Computed values

Na<sub>3</sub>O<sub>2</sub>S<sub>2</sub>V in Pbca, #61
functional: HSE06
theoretical minimum direct band gap: 3.42 eV
theoretical electronic band gap E<sub>g</sub> with SOC included: 3.37 eV

As<sub>2</sub>SrZn<sub>2</sub> in Pnma, #62
functional: HSE06
theoretical minimum direct band gap: 1.11 eV
theoretical electronic band gap E<sub>g</sub> with SOC included: 1.02 eV